DFT results

compound & space group & system & method & remark & result \\
\hline
LaFe$_{2}$Ga$_{9}$ & P6/mmm, #191 & neutral gallium vacancy (10-fold site), 24-atom simulation cell & r2SCAN meta-GGA & - & mean density of states in a window of roughly ±0.4 eV centred on E$_{F}$ 0.509 states/eV per atom \\
B2 MoW & - & lead incorporated on the molybdenum sublattice, 25% Pb substitution & DFT-LDA & - & mean density of states in a window of roughly ±0.4 eV centred on E$_{F}$ 0.921 states/eV per atom \\
Rh$_{3}$Ni$_{2}$CuAl$_{6}$ & C2/m, #12 & palladium incorporated on the rhodium sublattice (site 1 of 2), site fraction 1/9 & HSE06 hybrid DFT & - & mean density of states in a window of roughly ±0.4 eV centred on E$_{F}$ 0.322 states/eV per atom \\
Nb2WMo4 & Fmm2 & Ta substituting for Nb (next to 2 Mo, 4 Nb and 2 W), 12.5% Ta & r2SCAN meta-GGA & - & mean density of states in a window of roughly ±0.4 eV centred on E$_{F}$ 0.553 states/eV per atom \\
CrCo3 & P4/mmm & Zn substituting for Co (next to 8 Co and 4 Cr), 1 in 24 & r²SCAN+rVV10 & doubtful & mean density of states in a window of roughly ±0.4 eV centred on E$_{F}$ 0.862 states/eV per atom; near-E$_{F}$ spin polarization -38.16 %; total spin magnetic moment of the cell 37.84 μB; highest spin magnetic moment among all atomic sites 2.535 μB \\
LaNiAl & P21/c & Sn substituting for Al, 1 in 8 & DFT (PBEsol) & - & mean density of states in a window of roughly ±0.4 eV centred on E$_{F}$ 0.634 states/eV per atom \\
SnGe11 & Pm & Al substituting for Ge (site 1 of 11), 1 in 44 & HSE12s & - & mean density of states in a window of roughly ±0.4 eV centred on E$_{F}$ 0.101 states/eV per atom \\
Ca6ZnAl & C2/m & - & r2SCAN meta-GGA & - & mean density of states in a window of roughly ±0.4 eV centred on E$_{F}$ 0.774 states/eV per atom \\
La$_{2}$CuNiRu$_{2}$Ge$_{4}$ & C222, #21 & - & r²SCAN+rVV10 & - & mean density of states in a window of roughly ±0.4 eV centred on E$_{F}$ 0.656 states/eV per atom; ΔH$_{mix}$ relative to LaNiRuGe$_{2}$ (I-4m2) and LaCuRuGe$_{2}$ (I-4m2) 0.413 meV per atom \\
HfWZn4 & F-43m & neutral Zn-on-W antisite, 24-atom cell & MS0 & - & mean density of states in a window of roughly ±0.4 eV centred on E$_{F}$ 0.424 states/eV per atom \\
Co$_{4}$Pd$_{3}$Ni$_{3}$ & P3m1, #156 & zinc incorporated on the palladium sublattice (site 3 of 3), 16.7% Zn substitution & DFT (PBEsol) & - & mean density of states in a window of roughly ±0.4 eV centred on E$_{F}$ 1.119 states/eV per atom; near-E$_{F}$ spin polarization -61.69 %; total spin magnetic moment of the cell 18.8 μB; highest spin magnetic moment among all atomic sites 1.878 μB \\
HfTa2Ge2 & P4/mbm & - & DFT (PBEsol) & - & mean density of states in a window of roughly ±0.4 eV centred on E$_{F}$ 0.342 states/eV per atom; Voigt–Reuss–Hill shear modulus 108.1 GPa; E$_{VRH}$ 271.6 GPa; C11 333.1 GPa; C12 96.03 GPa; C13 130.6 GPa \\
CaPt$_{4}$P$_{2}$ & P4$_{2}$/mnm, #136 & - & HISS & - & mean density of states in a window of roughly ±0.4 eV centred on E$_{F}$ 0.361 states/eV per atom \\
fluorite-type PtSn$_{2}$ & - & aluminum incorporated on the tin sublattice, site fraction 1/16 & HSE06 hybrid DFT & - & mean density of states in a window of roughly ±0.4 eV centred on E$_{F}$ 0.277 states/eV per atom \\
Pd$_{5}$Se$_{2}$ & P-1, #2 & - & r²SCAN+SOC & - & mean density of states in a window of roughly ±0.4 eV centred on E$_{F}$ 0.596 states/eV per atom \\
Ta$_{5}$Te$_{2}$ & - & antimony incorporated on the tantalum sublattice (next to 13 Ta and 1 Te) in a sheet, site fraction 1/20 & DFT-LDA & - & mean density of states in a window of roughly ±0.4 eV centred on E$_{F}$ 0.656 states/eV per atom \\
La$_{2}$BiO$_{2}$ & I4/mmm, #139 & - & DFT (PBEsol) & - & mean density of states in a window of roughly ±0.4 eV centred on E$_{F}$ 0.161 states/eV per atom \\
Hf$_{3}$Ti$_{2}$Se$_{9}$Te & P3m1, #156 & neutral tellurium on the titanium site (next to 6 Se), 45-atom simulation cell & r²SCAN+D3(BJ) & - & mean density of states in a window of roughly ±0.4 eV centred on E$_{F}$ 0.211 states/eV per atom \\
Ta$_{3}$WS$_{6}$Te$_{2}$ & P1, #1 & neutral sulfur vacancy (site 4 of 6), 24-atom simulation cell & HISS & - & mean density of states in a window of roughly ±0.4 eV centred on E$_{F}$ 0.356 states/eV per atom \\
GaAlSb$_{2}$ & C222, #21 & - & r2SCAN meta-GGA & - & mean density of states in a window of roughly ±0.4 eV centred on E$_{F}$ 0.333 states/eV per atom \\
Sr$_{2}$MgAg$_{4}$Ga$_{3}$ & P-4m2, #115 & neutral magnesium on the silver site (site 1 of 3), 30-atom simulation cell & r2SCAN meta-GGA & - & mean density of states in a window of roughly ±0.4 eV centred on E$_{F}$ 0.488 states/eV per atom \\
Ti2Sn & I4/mmm & neutral O interstitial, 27-atom cell & AM05 & - & mean density of states in a window of roughly ±0.4 eV centred on E$_{F}$ 0.939 states/eV per atom \\
CaCo6Sb4 & P-6m2 & neutral Co vacancy (10-fold site), 33-atom cell & SCAN+rVV10 & - & mean density of states in a window of roughly ±0.4 eV centred on E$_{F}$ 0.453 states/eV per atom; near-E$_{F}$ spin polarization -6.09 %; total spin magnetic moment of the cell 19.01 μB; highest spin magnetic moment among all atomic sites 1.463 μB \\
AlNbCN & P3m1, #156 & hafnium incorporated on the niobium sublattice (next to 1 C and 4 N), site fraction 1/12 & DFT-LDA & - & mean density of states in a window of roughly ±0.4 eV centred on E$_{F}$ 0.177 states/eV per atom \\